Computed values

| formula | symmetry | functional | result |
|---|---|---|---|
| thallium chloride TlCl2 | I41/a | DFT-HSE06 | high-frequency dielectric constant 3.57; RI 1.89; double refraction 0.014; electronic zero-frequency reflectivity R(0) 0.095; αel 10.1 Å³ per formula unit |
| Ag2CdGeTe2Se2 | C2 | r²SCAN and r²SCAN+rVV10 | high-frequency dielectric constant 10.4; ionic dielectric constant ε_ion 2.93; RI 3.23; double refraction 0.211; electronic zero-frequency reflectivity R(0) 0.277; αel 41.3 Å³ per formula unit |
| BaSnSi2O6 | Cmcm | DFT-r2SCAN | high-frequency dielectric constant 3.27; ionic dielectric constant ε_ion 5.94; RI 1.81; double refraction 0.063; electronic zero-frequency reflectivity R(0) 0.083; αel 15.6 Å³ per formula unit |
| PtSeS | C2/m | DFT-HSE06 | high-frequency dielectric constant 11.8; RI 3.44; double refraction 1.196; electronic zero-frequency reflectivity R(0) 0.302; αel 12.0 Å³ per formula unit |
| InSb3Se6 | P21/m | r²SCAN and r²SCAN+rVV10 | high-frequency dielectric constant 12.7; ionic dielectric constant ε_ion 22.5; RI 3.56; double refraction 0.646; electronic zero-frequency reflectivity R(0) 0.315; αel 52.3 Å³ per formula unit |
| La2Hf2O5S2 | I4/mmm | DFT-r2SCAN | high-frequency dielectric constant 4.85; ionic dielectric constant ε_ion 10.2; RI 2.20; double refraction 0.075; electronic zero-frequency reflectivity R(0) 0.141; αel 26.2 Å³ per formula unit |
| MgZn4S5 | P3m1 | DFT-HSE06 | high-frequency dielectric constant 4.81; RI 2.19; double refraction 0.004; electronic zero-frequency reflectivity R(0) 0.140; αel 27.0 Å³ per formula unit |
| magnesium chromium selenide MgCr2Se4 | Fd-3m | DFT-HSE06 | high-frequency dielectric constant 7.82; RI 2.80; double refraction 0.000; electronic zero-frequency reflectivity R(0) 0.224; αel 25.5 Å³ per formula unit |
| titanium tantalum oxide TiTa2O6 | C2/m | DFT-HSE06 | high-frequency dielectric constant 7.16; RI 2.68; double refraction 0.996; electronic zero-frequency reflectivity R(0) 0.208; αel 16.6 Å³ per formula unit |
| CaZn2P2 | P-3m1 | DFT-HSE06 | high-frequency dielectric constant 8.97; RI 3.00; double refraction 0.038; electronic zero-frequency reflectivity R(0) 0.249; αel 16.5 Å³ per formula unit |
| Ag2In2Se3S | C2 | r²SCAN and r²SCAN+rVV10 | high-frequency dielectric constant 7.71; ionic dielectric constant ε_ion 3.18; RI 2.78; double refraction 0.011; electronic zero-frequency reflectivity R(0) 0.221; αel 34.9 Å³ per formula unit |
| strontium tin vanadium oxide Sr3Sn2VO9 | C2/m | DFT-HSE06 | high-frequency dielectric constant 4.18; RI 2.04; double refraction 0.061; electronic zero-frequency reflectivity R(0) 0.118; αel 23.5 Å³ per formula unit |
| silver zirconium vanadium oxide AgZrVO5 | C2/c | DFT-HSE06 | high-frequency dielectric constant 4.14; RI 2.03; double refraction 0.083; electronic zero-frequency reflectivity R(0) 0.116; αel 14.1 Å³ per formula unit |
| copper chromium oxide CuCr2O6 | P-1 | r²SCAN+U and HSE06 | high-frequency dielectric constant 5.16; ionic dielectric constant ε_ion 4.34; RI 2.27; double refraction 0.237; electronic zero-frequency reflectivity R(0) 0.151; αel 15.2 Å³ per formula unit |
| silver copper magnesium fluoride AgCuMgF6 | P-31c | DFT-HSE06 | high-frequency dielectric constant 5.80; RI 2.41; double refraction 0.230; electronic zero-frequency reflectivity R(0) 0.171; αel 16.8 Å³ per formula unit |
| lanthanum titanium tantalum oxide LaTiTaO6 | Pna21 | DFT-r2SCAN | high-frequency dielectric constant 5.21; ionic dielectric constant ε_ion 67.1; RI 2.28; double refraction 0.144; electronic zero-frequency reflectivity R(0) 0.153; αel 15.8 Å³ per formula unit |